First-principles data

formula, space group, theory, result
SrMnGe, #129, r2SCAN meta-GGA, density-of-states mass of conduction electrons 0.54 m0; conduction band effective density of states Nc at 300 K 1e+19 per cm³; energy distance to the next-lowest conduction band with the same spin orientation 0.00 eV; hole effective mass mp* 0.36 m0; density of states effective mass of holes 1.3 m0; effective density of states in the valence band at 300 K 3.7e+19 per cm³
CsCoScCl6, #5, r2SCAN+U+rVV10, density-of-states mass of conduction electrons 9.2 m0; conduction band effective density of states Nc at 300 K 7e+20 per cm³; energy distance to the next-lowest conduction band with the same spin orientation 0.50 eV; E_CBM(opposite spin) − E_CBM 0.62 eV; hole effective mass mp* 7.1 m0; density of states effective mass of holes 5.2 m0
C28H20Br2HgN8O2, #2, r2SCAN+rVV10, density-of-states mass of conduction electrons 5.4 m0; conduction band effective density of states Nc at 300 K 3.1e+20 per cm³; energy offset of the second conduction band from the first 0.05 eV; hole effective mass mp* 3.3 m0; density of states effective mass of holes 4.8 m0; effective density of states in the valence band at 300 K 2.6e+20 per cm³
TlGd(SeO4)2, #164, r2SCAN meta-GGA, density-of-states mass of conduction electrons 0.62 m0; conduction band effective density of states Nc at 300 K 1.2e+19 per cm³; energy distance to the next-lowest conduction band with the same spin orientation 1.18 eV; E_CBM(opposite spin) − E_CBM 0.14 eV; hole effective mass mp* 12 m0; density of states effective mass of holes 18 m0